Simulation summary

vdW-DF predicts that Zr2CrCN2 [P-3m1] (remark: doubtful: it includes the strain energy of another functional's geometry) has a ΔH_f of -1.2 eV per atom.
revPBE gives Sr2TiPbO6 [P4/mmm] (remark: doubtful: it includes the strain energy of another functional's geometry) a ΔH_f of -2.2 eV per atom.
MACE-MPA-0 (machine-learned potential) predicts that NaLiTa2O6 [Amm2] has a ΔH_f of -2.8 eV per atom.
PBEsol gives AgBSn [P63/mmc] a ΔH_f of 0.8 eV per atom.
SevenNet-l3i5 (machine-learned potential) gives ZrNbMo2 [P2/m] a ΔH_f of 0.0 eV per atom.
PBE gives BaCa2F6 [P-3m1] a ΔH_f of -4.1 eV per atom.
r2SCAN gives SnSiGe2O8 [C2/m] (ordering with C2/m symmetry, 33% of pairs unlike) a ΔH_f of -2.0 eV per atom.
PET-OMat-S (machine-learned potential) gives CrFeGe [P-62m] (remark: doubtful: it relaxed to a cell whose proportions differ from the given one's by over 8%) a ΔH_f of 0.0 eV per atom.
PBE predicts that MnFeCo2Pt2Ni2 [P4/mmm] has a ΔH_f of -0.1 eV per atom.
r2SCAN predicts that LaAlNb2O8 [C2] (remark: doubtful: it includes the strain energy of another functional's geometry) has a ΔH_f of -3.1 eV per atom.
PET-OMAD-S (machine-learned potential) gives Au2Ag3Pd3In2 [Pm] (Pm order with 67% unlike pairs) a ΔH_f of -0.1 eV per atom.
SevenNet-0 (machine-learned potential) predicts that SnC2O6 [C222] has a ΔH_f of -1.0 eV per atom.
PET-OMAD-S (machine-learned potential) gives AlPN2 [P-6m2] (remark: doubtful: it includes the strain energy of another functional's geometry) a ΔH_f of -0.1 eV per atom.
rSCAN gives HgBr [Fm-3m] (remark: doubtful: it includes the strain energy of another functional's geometry) a ΔH_f of -0.3 eV per atom. Experimentally, Hg2Br2 (I4/mmm) has a formation enthalpy of -49.42 kcal/mol (298 K).
PBE+D3(BJ) predicts that Al7CCl12 [R-3] (remark: doubtful: it includes the strain energy of another functional's geometry) has a ΔH_f of -1.0 eV per atom.
PW91 gives GeSiN2O [P1] (ordering with P1 symmetry, 62% of pairs unlike) (remark: doubtful: it includes the strain energy of another functional's geometry) a ΔH_f of -1.0 eV per atom.
SevenNet-l3i5+D3(BJ) (machine-learned potential) gives SbGaSe2Te [R3m] a ΔH_f of -0.3 eV per atom.
PBE+D3(BJ) predicts that WReS3Se [P3m1] has a ΔH_f of -0.6 eV per atom.
PBE gives LuVO3 [Imma] (remark: doubtful: it includes the strain energy of another functional's geometry) a ΔH_f of -2.8 eV per atom.
PBE+U gives Cr2P2VO8 [P21/c] a ΔH_f of -2.5 eV per atom.
PET-OMat-S (machine-learned potential) gives MnNbGa2 [Pmn2_1] (remark: not the ground state) a ΔH_f of -0.1 eV per atom.
PBE+U gives Na3Li2FeO4 [Pmn2_1] a ΔH_f of -1.8 eV per atom.
PBE predicts that Ca2SbVO6 [I4/m] has a ΔH_f of -2.3 eV per atom.
PBE gives Sc2Mn2N3Cl3 [P-6m2] a ΔH_f of -0.8 eV per atom.
PBE gives La5Sn3 [P6_3/mcm] a ΔH_f of -0.7 eV per atom.
LDA gives Pd2Ni2GeSi3 [Pm] (remark: doubtful: it includes the strain energy of another functional's geometry) a ΔH_f of -0.5 eV per atom.
LDA gives TaHfW2N4 [Cm] a ΔH_f of -1.5 eV per atom.
r2SCAN gives CuScF4 [R-3m] a ΔH_f of -3.1 eV per atom.
revPBE gives ZrZn2Al [P4/mmm] a ΔH_f of -0.4 eV per atom.
r2SCAN predicts that ZrSiC2 [P6_3mc] (remark: doubtful: it includes the strain energy of another functional's geometry) has a ΔH_f of -0.1 eV per atom.
PET-OMat-S (machine-learned potential) gives Fe5Cu4Pt [P4/mmm] a ΔH_f of 0.1 eV per atom.
r2SCAN predicts that TaNbSe5 [Pm] (remark: doubtful: it includes the strain energy of another functional's geometry) has a ΔH_f of -0.5 eV per atom.